Computed values

1. ZrHf$_{3}$N$_{2}$ (space group C2/m), (100)-oriented surface: r2SCAN meta-GGA work function Φ 4.64 eV